When Na[B(OH)3][B3O3F2(OH)2] (No. 2) is calculated with DFT-r2SCAN, the heat of formation is -2.1 eV/atom.